DFT results

| Compound | Space group | Functional | Result |
|---|---|---|---|
| Sn4S3Se4Te | No. 6 | HISS+SOC | calculated maximum bandgap in the neighbourhood of the Fermi energy 0.365 eV; calculated energy of the lowest unoccupied state relative to the highest occupied state 0.365 eV |
| Sc5NO5 | No. 12 | DFT (PBEsol) | calculated bandgap 0.00 eV |